First-principles data

HSE06 hybrid DFT run on B1 MgO, lithium–sodium defect pair (LiMg–NaMg), charge 0, spin 1, about C2v symmetry, nucleus: Mg with 6 O at 2.02 to 2.14 Å, 2.14 Å from the atom with the most spin, mean of 2 alike (remark: HSE06, which gave the structure, may spread the hole too far) finished: magnesium-25 quadrupole coupling constant eQV_zz/h = 3.36 MHz, quadrupolar asymmetry parameter ηQ = 0.74, Voronoi spin population of the atom = 0.002 electrons, s contribution to the site's PAW-sphere spin magnetisation = -0.002 electrons, integrated d spin density inside the atomic PAW sphere = 0.002 electrons